[HSE06] antiperovskite Ni3InN, substitutional phosphorus impurity at the nitrogen site, 25% P: average DOS within approximately ±0.4 eV of the Fermi level = 0.244 states/eV per atom
[r2SCAN] NbMo2SiC4 (P3m1): average DOS within approximately ±0.4 eV of the Fermi level = 0.454 states/eV per atom
[HSE06] LaAu2Zn2 (I4/mmm): average DOS within approximately ±0.4 eV of the Fermi level = 0.454 states/eV per atom
[SOGGA] MnFe5Ni6 (P4/mmm), substitutional platinum impurity at the nickel site (site 2 of 3), 8.33% Pt: average DOS within approximately ±0.4 eV of the Fermi level = 0.933 states/eV per atom, spin polarisation near the Fermi level = -8.23 %, total spin magnetic moment of the cell = 35.66 μB, maximum atom-resolved spin moment = 2.589 μB
[PBEsol] CuRh2Se4 (I4_1/amd), substitutional platinum impurity at the rhodium site, 1 in 8: average DOS within approximately ±0.4 eV of the Fermi level = 0.417 states/eV per atom
[r2SCAN] HfCoNi4 (F-43m), neutral vacancy on the cobalt sublattice, 24-atom cell: average DOS within approximately ±0.4 eV of the Fermi level = 0.811 states/eV per atom, spin polarisation near the Fermi level = -34.61 %, total spin magnetic moment of the cell = 8.71 μB, maximum atom-resolved spin moment = 1.777 μB
[r2SCAN] Pd2NiSi4 (C2/m): average DOS within approximately ±0.4 eV of the Fermi level = 0.342 states/eV per atom
[PBEsol] AgSnCrSe3 (Cmcm): average DOS within approximately ±0.4 eV of the Fermi level = 0.292 states/eV per atom, G_Hill = 15.21 GPa, isotropic Young's modulus in the Voigt–Reuss–Hill (VRH) scheme = 40.88 GPa, maximum atom-resolved spin moment = 2.897 μB, Poisson's ratio ν_H in the Hill approximation = 0.344, polycrystalline longitudinal sound velocity = 3.187 km/s
[LDA] Ti8C3N4 (C2/m), neutral N vacancy (site 2 of 3), 30-atom cell: average DOS within approximately ±0.4 eV of the Fermi level = 0.508 states/eV per atom
[r2SCAN] AlB2-type MgB2, substitutional arsenic impurity at the magnesium site, 1 in 18: average DOS within approximately ±0.4 eV of the Fermi level = 0.208 states/eV per atom
[r²SCAN+SOC] LaPtInGa2 (P4/nmm): average DOS within approximately ±0.4 eV of the Fermi level = 0.413 states/eV per atom
[r2SCAN] Y3Pd2Ga (P4/mmm), substitutional zirconium impurity at the yttrium site (8-fold site), 1 in 12: average DOS within approximately ±0.4 eV of the Fermi level = 0.588 states/eV per atom